According to r2SCAN meta-GGA, vacant O site in low-density amorphous InGaZnO4 (mass density 5.24 g/cm³) (168-atom sample no. 8, Fermi level at the conduction band minimum, against ½O2) (remark: a learned potential made the glass; not checked against measurements) has a formation energy at the most stable site in charge state +2 of 2.25 eV.